crystal & symmetry & method & result \\
\hline
Li2ScAlO4 & I-42m & PET-OMAD-S (machine-learned potential) & lowest q = 0 optical phonon frequency ν$_{opt}$ (minus sign if imaginary) 250.8 cm^-1; average κ$_{L}$ at room temperature 15.17 W/(m·K); basal-plane (⊥ c) lattice thermal conductivity at room temperature 18.36 W/(m·K); lattice thermal conductivity parallel to c (300 K) 8.800 W/(m·K); orientation-averaged phonon thermal conductivity at room temperature for isotopically pure material 15.29 W/(m·K) \\
intermetallic Ag$_{3}$Pd & Pm-3m, #221 & DFT (PBEsol) & formation enthalpy -0.05 eV per atom \\
ordered ScAl$_{0.5}$In$_{0.5}$ & Fm-3m, #225 & r2SCAN meta-GGA & density 4.620 g/cm3; mean distance to the closest neighbouring atom 3.002 Å; lattice constant a 6.932 Å; average nearest-neighbor distance at the 8-coordinate Al site 3.002 Å \\
intermetallic LiTiZnGa & Pmmm, #47 & HSE06 hybrid DFT & polycrystalline shear wave velocity 3.001 km s⁻¹; elastic Debye temperature θ$_{D}$ 401.4 K \\